When the (001) surface of Ti2TaSiB2 [Cmcm] is calculated with r²SCAN, the surface energy per unit area is 2.7 J/m2. We ran HSE on La2NiPtO6 [P21/c] and found that its largest atom-resolved magnetic moment is 1.69 μ_B, its spontaneous magnetization is 0.00 T and its energy of the lowest non-ferromagnetic order relative to the ferromagnetic state is -4 meV per magnetic atom. When stannite Cu2HgSiTe4 [I-42m] is calculated with GGA-PBEsol, the bulk modulus B is 57 GPa. We ran HSE06+D3 on NaLiCdGeS4 [No. 7] and found that its computed minimum direct band gap is 3.37 eV, its computed energy gap including spin-orbit interaction is 3.37 eV, its mass per unit volume is 3.22 g/cm^3 and its energy relative to competing phases is 26 meV atom⁻¹. We ran r2SCAN+rVV10 on CsCd2AsTe [P4/mmm] and found that its net magnetic moment μ is 0.0 μ_B/atom. When the (221) surface of FeAl3 [No. 136] (NSP calculation) is calculated with r²SCAN (remark: may be polar), the surface energy per unit area is 2.0 J/m2. When CuNbN2 [No. 166] is calculated with r²SCAN, the net magnetic moment μ is 0.0 μ_B/atom. When Ba7Ca8ZnO16 [Pmn21] is calculated with r2SCAN0, the formation energy from the elements is -2.8 eV atom⁻¹. When Ga3BO6 [No. 62] is calculated with r²SCAN, the mass per unit volume is 5.72 g/cm^3, the energy relative to competing phases is 24 meV atom⁻¹ and the energy of cohesion is 5.37 eV atom⁻¹. When BaLaZr3Ru2SnS [P4/nmm] is calculated with r²SCAN, the shear modulus of elasticity is 41 GPa and the Young's modulus is 106 GPa. We ran r²SCAN on Ba2Ti3O8 [Cmmm] and found that its formation energy from the elements is -3.3 eV atom⁻¹. When KCa2Au4 [I4/mmm] is calculated with GGA-PBEsol, the bulk modulus B is 40 GPa. We ran RPBE on the (010) surface of LaTh2GeSi4 [No. 38] and found that its energy of nitrogen adsorption with the revised Perdew–Burke–Ernzerhof (RPBE) functional is -0.94 eV. We ran HSE on Al7TiV7BO28 [No. 1] and found that its computed E_gap is 2.3 eV. We ran HSE on Bi7Ge6SbO24 [R3] and found that its computed E_gap is 4.8 eV. When K2BiNbO6 [No. 225] is calculated with r²SCAN, the bulk modulus B is 156 GPa. We ran r2SCAN+rVV10 on LaInSe [P4/nmm] and found that its formation energy from the elements is -1.4 eV atom⁻¹. We ran HSE on InSn2Te2I [No. 63] and found that its computed minimum direct band gap is 0.31 eV. We ran r²SCAN on WAl3 [No. 12] and found that its mass per unit volume is 7.21 g/cm^3, its energy relative to competing phases is 141 meV atom⁻¹, its energy of cohesion is 4.74 eV atom⁻¹ and its DOS(EF) is 0.40 per eV per atom. We ran r²SCAN on Cu3PSe3S [No. 8] and found that its volume per atom is 20 Å3/atom. We ran r²SCAN on a neutral Ca-site vacancy (V_Ca) in Ca3Sn2Te4 [No. 166] (under calcium-rich conditions) and found that its formation enthalpy is 5.0 eV. When CoSiTe [No. 14] is calculated with r2SCAN+rVV10, the formation energy from the elements is -0.2 eV atom⁻¹. We ran r2SCAN+rVV10 on Ge9Te2 [No. 115] and found that its volume per atom is 26 Å3/atom. We ran r2SCAN+rVV10 on SrIn2Se4 [No. 62] and found that its volume per atom is 26 Å3/atom.